crystal; space group; functional; result
MnCr2SnO6; R3; SCAN0; net moment 0.10 μB per atom
Be2HgTe3; No. 44; HSE; calculated band gap 1.95 eV
C4HfPZr7; No. 160; MACE-MPA-0 (machine-learned potential); "shear modulus (Hill average) 57.11 GPa; Young's modulus (Hill average) 146.7 GPa; elastic constant C11 261.3 GPa; elastic constant C12 85.01 GPa; elastic constant C13 65.37 GPa; elastic constant C33 130.5 GPa"
Y4As3P; Pm-3m; GGA-PBEsol; "shear modulus (Hill average) 56.88 GPa; Young's modulus (Hill average) 139.5 GPa; elastic constant C11 204.9 GPa; elastic constant C12 24.75 GPa; elastic constant C44 41.45 GPa; Poisson's ratio (Hill average) 0.226"